Computed values

Sc₂HfN [R3̄m] by r²SCAN (remark: the magnetic order is undecided) → largest local moment 0.07 μB, saturation magnetization 0.08 T, abs(P(EF)) 14 %, energy of the lowest non-ferromagnetic order relative to the ferromagnetic state 2 meV per magnetic atom
NiCu₃ [R3̄m] by r²SCAN → theoretical density 9.25 g cm⁻³, energy relative to competing phases 17 meV per atom, cohesive energy per atom 4.07 eV per atom, total DOS at the Fermi energy 0.58 per eV per atom
TiTaOs8 [Pm] by r²SCAN → cell volume per atom 14.6 Å³/atom
La₂PdAg₂Bi₄ [P2₁/m] by r2SCAN+rVV10 → theoretical density 9.97 g cm⁻³, energy relative to competing phases 52 meV per atom, cohesive energy per atom 3.90 eV per atom, total DOS at the Fermi energy 0.16 per eV per atom
HgWI6 [P-1] by HSE06+D3 → theoretical Eg^dir 0.83 eV, theoretical density 6.96 g cm⁻³
Sr₂B [I4/mmm] by r²SCAN → cell volume per atom 37.7 Å³/atom
ZrTiWS₇ [Pm] by r2SCAN+rVV10 → cell volume per atom 20.2 Å³/atom
Y₄MnFe₂AlO₁₂ [P2₁/c] by a test of r2SCAN's magnetic order (no splitting calculated) (remark: not an altermagnet, but too close in energy to one to be ranked) → mean AM spin splitting at the HSE06 level 0.000 eV